Computed values

compound  system  functional  remark  ΔE_sol per Ce, C1 CeO2 → m-HfO2 [eV per Ce]
a free-standing (001) film of 6 cation layers cut from polar orthorhombic (Pca21) Hf0.5Zr0.5O2  polar axis c, Hf and Zr in alternate planes, 1×2 cell, with 2 × (OH⁻ added on the positive face and H⁺ added on the negative face), doped with 1 Ce for Hf per 53 Å² cell, dopants in the outermost cation layer at the polarization's positive face  r2SCAN+rVV10  not checked against measurements  -0.291